Computed values

Within r2SCAN+rVV10 on rescaled r2SCAN geometries, Cl trapped at a vacancy of Rh in rhodium silicide [Pnma, #62] (remark: not checked against measurements) is found to have a log10 of the vacancies per host atom needed to trap half of the Cl (100 °C) of -52.0, a log10 of the vacancies per host atom needed to trap half of the Cl (400 °C) of -28.8 and a log10 of the vacancies per host atom needed to trap half of the Cl (800 °C) of -18.1.

Cl trapped at a vacancy of Si in WSi2 [I4/mmm] was studied in r2SCAN+rVV10 on rescaled r2SCAN geometries (remark: not checked against measurements), where its log10 of the vacancies per host atom needed to trap half of the Cl (100 °C) equals -92.4, its log10 of the vacancies per host atom needed to trap half of the Cl (400 °C) equals -51.4 and its log10 of the vacancies per host atom needed to trap half of the Cl (800 °C) equals -32.4.